Simulation summary

When Co/Ti(0001) (single adatom) is calculated with PBEsol (remark: the program warned about an electronic state; functionals disagree on its spin), the distance to the nearest Ti atom (at its lowest site) is 2.26 Å, the height above the clean surface's outermost atom (at its lowest site) is 1.50 Å and the magnitude of its Hirshfeld spin moment (at its lowest site) is 0.01 μB.
We ran rev-vdW-DF2 on Fe/TiN(111) (Ti-terminated, clean), single adatom (remark: the program warned about an electronic state; functionals disagree on its spin) and found that its distance to the nearest Ti atom (at the easiest hop's saddle) is 2.31 Å, its height above the clean surface's outermost atom (at the easiest hop's saddle) is 1.77 Å, its Bader charge (at the easiest hop's saddle) is -0.74 e and its magnitude of its Hirshfeld spin moment (at the easiest hop's saddle) is 1.99 μB.